Simulation summary

Task: estimate the r2SCAN meta-GGA result for Cl1 O1 Sc1 [R3̄m].
Answer: VB1–VB2 splitting at the VBM 0.25 eV, closest approach in energy of the next band to the lowest conduction band in the vicinity of the CBM 0.78 eV, minimum splitting between the top two valence bands near the VBM 0.12 eV, mean m* of the heavier charge carrier (r²SCAN) 2.31 m0 and r2SCAN ratio of the larger to the smaller of the average electron and hole effective masses 1.40

Q: What does r²SCAN+rVV10 give for H3 K1 Se10 Si4 [P1̄]?
A: The theoretical direct band gap is 2.88 eV.

Task: estimate the r2SCAN meta-GGA result for Co3Ge2Si [P-62m].
Answer: theoretical density 7.37 g/cc, E_compound − E_competing phases 114 meV per atom, cohesive energy (E_coh) 4.55 eV per atom and density of states at the Fermi energy 0.27 per eV per atom

Q: What does derived from perturbation theory for the dielectric response (r²SCAN) give for Cl6 K3 Sc1 [P2₁/c]?
A: The maximum principal refractive index n_max is 1.65 and the largest principal value of Z*(Sc) is 3.66 e.

Q: What does HSE06 hybrid DFT give for Ba7 Hf6 O21 Ti1 [R3̄]?
A: The theoretical band-gap energy is 4.5 eV.

Q: What does r²SCAN+U give for Co1 F6 K3 [Fm3̄m]?
A: The formation enthalpy is -2.7 eV per atom.

Task: estimate the a calculation of effective masses (r²SCAN on HSE06's structure, without spin-orbit coupling) result for Cl6 Cs2 Sb1 Tl1 [Fm3̄m].
Answer: average hole effective mass 0.22 m0, electron DOS mass 1.173 m0, m*e along the lightest axis 0.383 m0, heaviest principal electron mass 0.383 m0, CB to CB+1 separation ΔE at the CBM k-point 0.00 eV and valence-band DOS effective mass 0.209 m0

Task: estimate the r2SCAN meta-GGA result for C2 Mo1 Sc1 [P6₃/mmc].
Answer: charge-current spin polarization Pj (majority spin positive) 0.0 %, smallest unscreened plasma frequency for any polarisation direction 2.86 eV, ωp (maximum over directions) 4.91 eV, mean ρλ 9.4 10⁻¹⁶ Ω m², ρλ figure of merit along the optimum axis 7.1 10⁻¹⁶ Ω m² and ρ0λ along the worst transport axis 27.4 10⁻¹⁶ Ω m²

Task: estimate the r²SCAN+rVV10 result for Tl2I4O3 [Cm].
Answer: formation enthalpy -0.5 eV per atom

Q: What does r²SCAN+rVV10 give for Sr2PbSe3 [Immm]?
A: The volume per atom is 30 Å³/atom.

Q: What does PBEsol, quasi-harmonic to first order give for Mg3ZrHg5 [I4mm]?
A: The PBEsol coefficient of linear thermal expansion (CLTE) at 300 K, averaged over the three axes is 22.2 ppm/K, the mode-averaged Grüneisen parameter at 300 K calculated with the PBEsol functional is 2.19 and the PBEsol temperature derivative of pressure at constant volume at 300 K is 4.33 MPa/K.

Q: What does GGA-PBE give for In2 O5 Ti1 [Imm2]?
A: The magnetic moment is 0.0 μ_B/atom.

Task: estimate the r²SCAN+rVV10 result for Au2 Cu2 Sn5 [R3m].
Answer: volume-normalized absorption cross-section of a small spherical particle in water, averaged over λ = 700–1350 nm 2.1 μm² per μm³ and volume-normalized absorption cross-section of a small spherical particle in water, averaged over λ = 400–700 nm 7.7 μm² per μm³

Task: estimate the HSE06 hybrid DFT result for Br2 O2 W1 [Cc].
Answer: theoretical band-gap energy 2.0 eV

Q: What does r2SCAN meta-GGA give for Mo1 Ni1 Zn1 [F4̄3m]?
A: The volume per atom is 14 Å³/atom.

Q: What does GGA-PBE give for YbAg3 [Pm-3m]?
A: The magnetic moment is 0.0 μ_B/atom.